Calculated properties

Within r2SCAN, an O atom (of a hydroxyl; neighbours Zn at 2.12 Å (which has 4 O), Zn at 2.13 Å (4 O), In at 2.21 Å (6 O); H at 0.996 Å; 1.0 Å from the defect) at interstitial H (charge +1; as a hydroxyl; nearest metals Zn at 2.5 Å, In at 2.6 Å, Zn at 2.6 Å, In at 2.8 Å and In at 3.0 Å) in underdense amorphous InGaZnO$_{4}$ of density 4.75 g/cm³ (remark: not checked against measurements; a learned potential made the glass; without the cell's charged background, about 0.2 eV higher per unit of positive charge; with the core hole its sign may differ) is found to have an O 1s binding energy shift in the initial-state approximation, relative to the O mean in the pristine film of 1.59 eV and an O 1s binding energy shift without final-state effects, relative to the same atom in the absence of the defect of 1.40 eV.